DFT results

Crystal & Functional & Remark & Substitutional manganese energy relative to the most stable manganese state there [eV] & E(Mn_Cu + V_Cu pair) − E(most stable Mn state there) [eV] \\
\hline
lattice diffusion of Mn in fcc Cu & r2SCAN & this method missed its lab check & 0.00 & 1.13 \\